Task: estimate the r2SCAN+rVV10 result for a shorted MIM capacitor with a wurtzite Al0.86Sc0.14N(0001) dielectric and Rh(111) electrodes (8 cation layers, chemically ordered alloy with zigzag chains of the minority cation, face-centered cubic Rh strained to fit the film, sharp single-domain model, interface from which the polarization points away) (remark: not checked against measurements).
Answer: areal density of contacts between nitrogen in the film and rhodium in the electrode 14.8 per nm², min. contact length (film N to electrode Rh) 2.11 Å, mean contact distance d(N_film–Rh_electrode) 2.19 Å, areal density of contacts between aluminum in the film and rhodium in the electrode 19.7 per nm², min. contact length (film Al to electrode Rh) 2.65 Å and mean contact distance d(Al_film–Rh_electrode) 2.93 Å

Task: estimate the PBEsol result for Ta on Ir's site at the 1/2⟨110⟩ 60° dislocation in Ir in Fm-3m, cubic (1/2⟨110⟩(111) slip system, dislocation line along ⟨110⟩, one defect every 8.1 Å along the dislocation).
Answer: Löwdin Q(Ta), core site 0.14 e, distance of the lowest-energy site from the dislocation core centre 1.5 Å and percentage excess in Voronoi volume at its preferred site in the pristine core 5.9 %

Q: What does PBEsol give for O diffusion along the (11-24)[1-100] symmetric tilt grain boundary in hcp Ru (remark: the same calculation in r2SCAN missed its lab check)?
A: The interstitial O migration energy along [1-100] is 1.37 eV and the interstitial O migration energy along [22-4-3] is 1.37 eV.

Q: What does transition-state theory on RPBE with PBEsol's prefactor give for a Pt monomer on Rh(111) (remark: the same calculation in r2SCAN+rVV10 missed its lab check on barriers)?
A: The adatom hop rate per path along the easy diffusion direction at 25 °C is 1.8e+09 s⁻¹, the adatom hop rate per path along the easy diffusion direction at 100 °C is 6.8e+09 s⁻¹ and the adatom hop rate per path along the easy diffusion direction at 250 °C is 3.2e+10 s⁻¹.

Q: What does LDA give for the PtSSe-on-GaS bilayer, AbbA CaB stacked, with the PtSSe layer ordered S-Pt-Se upward (stacking listed bottom to top, anions in uppercase, layers strained to a common in-plane lattice constant) (remark: not checked against measurements)?
A: The VBM energy with the top-side vacuum level set to zero is -5.303 eV and the energy of the conduction band bottom with the top-side vacuum level set to zero is -4.296 eV.

Task: estimate the r2SCAN result for an O atom (bonded to 4 Zn; 2.47 Å from the defect) at an O vacancy with one H 2.2 Å away (charge -1; as H on metal; the missing O was bonded to 4 Zn; the metals nearest to the vacant site are Zn at 1.6 Å, Zn at 1.6 Å, Zn at 1.9 Å, Zn at 2.3 Å and Zn at 3.4 Å) in amorphous In-Zn oxide (In:Zn = 1:5) (remark: such values missed their lab check; a learned potential made the glass; it may ionize in a larger cell; metals trap two of the electrons, and in HSE06 such forms are almost never as stable as charge +1).
Answer: C_Q (e²qQ/h) of ¹⁷O 1.78 MHz and ηQ 0.66

Q: What does DD-r2SCAN give for the Al–Be complex (Al_Si–Be_Si) in 4H-SiC in P63mc, hexagonal (ground-state structure at each charge state q) (remark: the spin is unsure; not checked against measurements)?
A: The minimum eigenvalue of the elastic dipole tensor P(q = -1), electron chemical potential at the VBM (positive for a defect that expands the host) is -1.9 eV, the elastic dipole P_mid (intermediate eigenvalue, positive for outward expansion of the crystal), charge -1, EF = VBM is 5.0 eV and the P1 in the -1 charge state for EF = Ev (elastic dipole principal values ordered P1 ≥ P2 ≥ P3, positive for dilatation of the crystal) is 12.4 eV.

Task: estimate the PBEsol on r2SCAN geometries result for dissolved Cr in TaC in Fm-3m, cubic (rich limits from the elemental reference phases or the onset of spontaneous vacancy formation, neglecting secondary compound phases) (remark: not checked against measurements).
Answer: activation energy for interstitial diffusion at equilibrium under Ta-rich conditions, referenced to the most stable site 7.36 eV and activation energy for interstitial diffusion at equilibrium under C-rich conditions, referenced to the most stable site 7.79 eV

Q: What does LAK on r2SCAN geometries give for a Ga atom (neighbours O at 1.80, 1.82, 1.86 and 1.89 Å; nearest metal Zn at 2.90 Å; 3.65 Å from the defect) at interstitial H (charge +1; as a hydroxyl; nearest metals Ga at 2.6 Å, In at 2.7 Å, In at 2.7 Å, Ga at 3.0 Å and Zn at 3.4 Å) in InGaZnO4 in the amorphous state (remark: such values missed their lab check; a learned potential made the glass; includes a lasting rearrangement of the glass)?
A: The C_Q(⁷¹Ga) is 13.6 MHz and the ηQ is 0.85.

Task: estimate the RPBE//rev-vdW-DF2 result for the reaction Al(N(CH3)2)3* → Al(N(CH3)2)2* + N(CH3)2* on Al/Sc-terminated Al3Sc(111) precovered with 10.3 Sc per nm² (simulation cell of 2.03 nm² in the surface plane) (remark: the surface itself rearranges).
Answer: activation energy (Ea) relative to the adsorbed reactant state 0.07 eV, apparent activation barrier, referenced to the gas-phase reactant -2.39 eV and TS energy shift, covered minus clean surface, gas-referenced -2.63 eV

Task: estimate the rev-vdW-DF2 result for 5-layer MoS2 with AbA BcB CbC AcA CaC stacking (atomic planes listed from the bottom, A/B/C for anions and a/b/c for cations) (remark: not checked against measurements; this method probably binds layers somewhat too strongly).
Answer: interlayer adhesion energy per interface 22.72 meV/Å^2

Q: What does r2SCAN on HSE06 geometries give for N on O's site next to Zn on In's site in bixbyite In2O3 in Ia-3 (charge -1, spin 1/2, on the In site with 6 O at a mean 2.19 Å, about C1 symmetry, nucleus: O with 3 In at 2.13 to 2.22 Å and 1 Zn at 2.20 Å, 2.92 Å from the atom with the most spin) (remark: in a test radical the isotropic part was over 25% off the all-electron value)?
A: The isotropic hyperfine interaction with the oxygen-17 nucleus is -8.11 MHz and the ¹⁷O anisotropic hfi parameter (A∥ − a)/2 is -4.65 MHz.

Q: What does rev-vdW-DF2 give for a bilayer of GaSe-type GaInS2 (S-Ga-In-S from the bottom) on PtSe2 in AbC BccB stacking (stacking listed bottom to top, anions in uppercase, layers strained to a common in-plane lattice constant) (remark: not checked against measurements)?
A: The VBM energy with the top-side vacuum level set to zero is -6.112 eV and the energy of the conduction band bottom with the top-side vacuum level set to zero is -4.856 eV.

Q: What does r2SCAN ΔSCF on r2SCAN+rVV10 geometries give for a C atom (bonded to H and 2 C, and to Al and Ru of the surface; one of 2 alike) of intact adsorbed (benzene)(1,3-cyclohexadiene)ruthenium on bare, unpassivated (110) RuAl (surface coverage 1.00 nm⁻²) (remark: not checked against measurements; partly dissociated, with a bond stretched by over 18%; at best metastable, as a reacted form is lower)?
A: The core-level C 1s binding-energy shift (relative to C bonded to H, 2 C and Ru in gaseous Ru(C6H6)(chd), a mean over 6 such atoms, after adding the adsorbate-free surface's work function) is -1.06 eV, the initial-state part of the C 1s shift (relative to C bonded to H, 2 C and Ru in gaseous Ru(C6H6)(chd), a mean over 6 such atoms, after adding the adsorbate-free surface's work function) is 1.35 eV and the final-state (screening) part of the C 1s shift (relative to C bonded to H, 2 C and Ru in gaseous Ru(C6H6)(chd), a mean over 6 such atoms, after adding the adsorbate-free surface's work function) is -2.41 eV.

Q: What does PBEsol give for Pd migration by the vacancy mechanism in Ta in Im-3m (path: the lowest for long-range travel, on Ta's site, paired with a vacancy of Ta) (remark: this method missed its lab check)?
A: The volume of migration, defined as +∂Em/∂p is 1.8 Å³, the strain derivative of the migration barrier for biaxial strain in the (110) plane (tensile positive), minimum over orientations is -40 meV/%, the strain derivative of the migration barrier for biaxial strain in the (110) plane (tensile positive), maximum over orientations is -4 meV/% and the change in migration barrier per unit tensile strain, uniaxial stress along [100] is -6 meV/%.

Q: What does harmonic transition-state theory on rev-vdW-DF2 give for the reaction CH2CN* → CH2* + CN* on Hf/N-terminated HfN(100) (remark: this method missed its lab check on barriers)?
A: The log10 kf(200 °C) in s⁻¹ is -3.4, the log10 kf(300 °C) in s⁻¹ is -0.6, the log10 kf(400 °C) in s⁻¹ is 1.4 and the log10 of the site-normalized backward rate constant in s⁻¹ at unit coverages, 300 °C is 5.4.

Task: estimate the r2SCAN result for an O vacancy decorated with H and F near the interface of amorphous Al2O3 on amorphous SiO2 (1.2 Å into the a-Al2O3 from interface 1) (remark: one site in one model; a nearby site is lower; a lower state of another sort isn't counted; includes a wider rearrangement of the stack; a lower structure may be missing; not checked against measurements).
Answer: defect passivation energy versus isolated H2 and F2 molecules, negative if exothermic, EF at mid-gap of amorphous Al2O3 -6.09 eV and HF-based passivation reaction energy (negative if exothermic), Fermi energy at mid-gap of amorphous Al2O3 -3.27 eV

Task: estimate the PBEsol on r2SCAN geometries result for Sb interstitial in a-Si3N4 (charge state +1, EF at midgap, averaged over the lowest-energy site of each cell) (remark: not checked against measurements; a learned potential made the glass; the guest binds to a flaw of the glass in some cells).
Answer: E_sol vs. isolated Sb atom -0.47 eV

Q: What does HSE06 give for the F–Nb complex (F_O–Nb_Hf) in monoclinic HfO2 (charge -1, spin 1/2, on the O site with 3 Hf at a mean 2.08 Å, about C1 symmetry, nucleus: Nb with 6 O at 2.10 to 2.28 Å and 1 F at 2.24 Å, part of the defect and with the most spin) (remark: transition-metal guests' couplings missed their lab check; this charge is never the stable one; much of the isotropic part may be the PAW potential's error; the PAW potential put a test molecule's isotropic part far off; the orbital term is left out, and may be large)?
A: The principal component of A(⁹³Nb) with the smallest absolute value is -292 MHz, the ⁹³Nb principal hyperfine coupling constant of intermediate magnitude is -377 MHz, the largest-magnitude ⁹³Nb A-tensor eigenvalue is -550 MHz and the core-polarization contribution to the ⁹³Nb isotropic hyperfine coupling constant is -57.0 MHz.

Q: What does harmonic transition-state theory on rev-vdW-DF2 give for the reaction CHCC* → CH* + C2* on Al/Cu-terminated θ-CuAl2(101) (remark: this method missed its lab check on barriers; the surface itself rearranges)?
A: The log10 kf(200 °C) in s⁻¹ is -1.7, the log10 kf(300 °C) in s⁻¹ is 0.8, the log10 kf(400 °C) in s⁻¹ is 2.6 and the log10 of the site-normalized backward rate constant in s⁻¹ at unit coverages, 300 °C is 8.6.

Q: What does PBEsol give for the band of the bend of BH bonded to B and Si (the higher in wavenumber of 2 such; one mode per cell) at the reacting site after the step Si-H* + B2H6 → Si-B2H5* + H2 on Si(100)-(2×1) with the dangling bond of each dimer atom saturated by H (lateral cell size 1.2 nm²) (remark: the product may have lower forms)?
A: The harmonic normal-mode frequency is 965 cm^-1.

Q: What does binary-encounter-Bethe (BEB) theory on G0W0 levels//ωB97X-D3(BJ) give for gaseous BH3(AsH3) (name: (arsine)trihydridoboron) (remark: not checked against measurements)?
A: The electron energy at the peak of the ionisation cross section is 61 eV.

Task: estimate the ωB97M-V/C-PCM//B3LYP-D4 result for HBr-induced splitting of Al(OH)2(H2O)-PH2 (AlP model cluster) at its Al–P bond under aqueous conditions (microsolvated by 3 additional H2O, c(preassociated etchant) = 1 mol/L, entering ligand first adds to the metal center) (remark: this method missed its lab check; in ωB97M-V/SMD it lies below a neighboring minimum, so is no barrier from that side; includes the metal's uptake of water; the metal may hold too few waters).
Answer: G(TS3, Al-P breaking) − ΣG(isolated reactants) at 25 °C -74.3 kJ mol⁻¹

Q: What does DD-PBE0 on r2SCAN geometries give for Ir interstitial in a-La2Si2O7 (charge: +1, configurational average over supercells) (remark: not checked against measurements; a learned potential made the glass; a lower path may be missing)?
A: The ΔE‡ for 10 Å migration from the lowest-energy site is 2.89 eV.